- bismuth selenide (Bi10Se3) [R-3m], (0001) facet: r2SCAN+rVV10 work function 4.16 eV
- calcium bismuth oxide (Ca3Bi2O7) [Cmc21], (010) facet: r2SCAN+rVV10 work function 4.74 eV
- ordered Mg1.5Zn0.5Au [Cmmm], (151) facet: r²SCAN work function 3.89 eV
- V-Cr compound V3Cr2 [I4/mmm], (105) facet: r²SCAN work function 4.58 eV
- Ca-Zn-Ga compound CaZn2Ga [Pnma], (001) facet: r²SCAN work function 2.83 eV
- Hf-Pd-Al compound Hf3Pd3Al2 [Cmcm], (041) facet: r²SCAN work function 4.22 eV
- Sr-Cu-Zn compound Sr3CuZn3 [C2/m], (20-1) facet: r²SCAN work function 2.36 eV
- thorium ruthenium silicide (ThRu3Si2) [P6/mmm], (10-11) facet: r²SCAN work function 4.34 eV
- Y5Sn4 [Pnma], (101) surface: r²SCAN work function 3.85 eV
- Ni-Pt compound Ni2Pt3 [I4/mmm], (001) facet: r²SCAN work function 5.53 eV
- Th2CI3 [C2/m], (10-1) facet: r2SCAN+D4 work function 3.68 eV
- Sr-Bi compound SrBi3 [Pm-3m], (110) facet: PBEsol work function 3.81 eV
- Ba-Pd-Bi compound BaPd2Bi2 [P21/m], (010) facet: r²SCAN work function 3.75 eV
- Li-Au-Sn compound Li2AuSn [F-43m], (210) facet: r²SCAN work function 3.82 eV
- hafnium titanium germanide (Hf3Ti2Ge3) [P63/mcm], (10-10) facet: PBEsol work function 4.59 eV
- Zr-Ti compound Zr4Ti3 [P63/m], (30-31) facet: r²SCAN work function 3.63 eV